hexagonal Co4PdCu (space group P-6), uniaxial strain ε = +0.8% along [11-20] / DFT (PBEsol) / average lateral strain: -0.259 %